Computed values

Ga4PN3 (P-43m, #215) by GFN1-xTB (tight binding) → V/N 15 A^3/atom
Sc2TaNbO8 (C2) by GGA-PBE → V/N 11 A^3/atom